DFT results

Task: estimate the r²SCAN result for hexagonal Ca2PBr in P-6m2.
Answer: crystal density 2.498 g/cm^3, average nearest-neighbour interatomic distance 2.883 angstrom, length of lattice vector a 5.043 angstrom, cell length c 5.765 angstrom and ⟨d_NN⟩ (Ca site, 5-fold coordination) 2.900 angstrom

Q: What does GGA-PBEsol give for V in Im-3m (at 1.5 GPa)?
A: The density of states within about 0.2 eV of the Fermi energy is 1.695 states/eV per atom, the mean carrier speed at the Fermi energy is 4.125 10⁵ m/s and the melting temperature T_m is 2239 K.
Experiment gives V (Im-3m) at ambient pressure a melting point of 2163 K (uncertain).